Simulation summary

According to PET-OMAD-S (machine-learned potential), PtAu [R-3m] has an energy difference ΔE with respect to the Pm phase of -29.82 meV per atom.
At the PBEsol level, wurtzite SiGe [P63mc] shows an energy difference ΔE with respect to the Pm phase of 12.99 meV per atom.
At the MS2 level, K2TaNbO6 [P4/mmm, #123] (remark: doubtful: it includes the strain energy of another functional's geometry) shows an energy difference ΔE with respect to the Pm phase of 2.01 meV per atom.
According to PBE, 2H-SiC [P63mc] has an energy difference ΔE with respect to the Pm phase of -838.3 meV per atom.
According to MACE-MPA-0+D3(BJ) (machine-learned potential), In3GaN4 [P3m1] has an energy difference ΔE with respect to the Pm phase of 19.39 meV per atom.
According to r2SCAN, wurtzite germanium carbide has an energy difference ΔE with respect to the Pm phase of -454.4 meV per atom.
According to PBE+D3(BJ), ordered Mg0.5Zn0.5O [R-3m, #166] has an energy difference ΔE with respect to the Pm phase of -13.67 meV per atom.
According to Stillinger-Weber (force field), ordered Cd0.5Zn0.5S [P3m1, #156] has an energy difference ΔE with respect to the Pm phase of 1.36 meV per atom.
At the r2SCAN level, ordered Si0.5Sn0.5 [P63mc, #186] (remark: doubtful: it includes the strain energy of another functional's geometry) shows an energy difference ΔE with respect to the Pm phase of -10.26 meV per atom.
According to PBEsol, ordered CdSe0.25Te0.75 [R3m, #160] has an energy difference ΔE with respect to the Pm phase of 0.02 meV per atom.
At the PET-OMat-S (machine-learned potential) level, RhCo [Pm-3m, #221] shows an energy difference ΔE with respect to the Pm phase of 101.3 meV per atom.